{"formula": "aluminium nitride", "case": "Ge–vacancy complex (GeAl–VAl), charge state -2", "xc": "r2SCAN", "Bader partial charge q on one nitrogen atom lying 1.2 Å from the defect center [e]": -2.02, "Bader partial charge q on one nitrogen atom lying 2.1 Å from the defect center [e]": -2.14, "q_Bader(N) averaged over 2 atoms 2.6 Å from the defect center [e]": -2.34, "q_Bader(Al) averaged over 4 atoms 2.7 Å from the defect center [e]": 2.41, "q_Bader(N) averaged over 2 atoms 3.0 Å from the defect center [e]": -2.18, "q_Bader(Al) averaged over 2 atoms 3.4 Å from the defect center [e]": 2.41}
{"formula": "amorphous SiO2 with 4.1 OH per nm²", "case": "N atom (in a molecule with no bond to the surface; bonded to 2 C and Si; accepting an H bond from O) of intact adsorbed SiH2(NEt2)2, coverage 0.69 per nm²", "xc": "r²SCAN on r²SCAN+rVV10 geometries", "remark": "one small patch, and a learned potential made the glass; the surface is metastable, as it has a lower form", "Bader charge on N in the ground state [e]": -1.52, "Bader charge on core-ionised N, counting the hole's positive charge [e]": -1.34, "Bader electrons gained by the adsorbate upon core-hole creation (overestimates the charge transfer)": 0.10}